Simulation summary

Crystal; Space group; System; Method; Remark; Zirconium-91 principal hyperfine coupling (smallest in magnitude) [MHz]; Zirconium-91 principal hyperfine coupling (intermediate in magnitude) [MHz]; Largest-magnitude principal value of the ⁹¹Zr hyperfine tensor [MHz]
monoclinic zirconia; P2_1/c; Be_Zr, charge -1, spin 1/2, about C1 symmetry, nucleus: Zr with 7 O at 2.05 to 2.21 Å, 2.2 Å from the atom with the most spin; HSE06 hybrid DFT; "this charge is never the stable one; the isotropic part is numerically unsure by about 3 MHz; the isotropic part lacks core polarization"; 12.0; 14.0; 15.0